Calculated properties

Compound; Space group; Functional; Theoretical band gap [eV]
Ca12Cu6Ga; Im-3; r²SCAN; 0.00
ordered Sc3Ga0.5Al1.5; P2_1/m; r²SCAN; 0.00
K3CePu3Se8; R-3m; HSE; 0.41
KRb2Cl3; Immm; HSE; 6.40
PtAsBr; P42/mmc; HSE; 0.00
C26H46O4; P-1; HSE; 4.55
HgLiPS4; I-4; HSE; 3.35
Cu2Mg2Y; P2_1/m; r²SCAN; 0.00
ZrInCuTe2Se; Cmcm; HSE; 0.13
InPd6As; P4/mmm; r²SCAN; 0.00
La3BaTe4; Cmmm; r2SCAN+rVV10; 0.00
bismuth orthovanadate; C2; HSE; 4.27